At the r2SCAN+rVV10 level, a surface Zr atom (bonded to 6 O; 1.2 Å below the surface's top heavy atom; one of 4 alike) of hydroxylated monoclinic ZrO2(001) surface (7.5 bridging OH/nm²) shows a Zr-O bond length (min) of 1.96 Å and a max. Zr-O bond distance of 2.22 Å.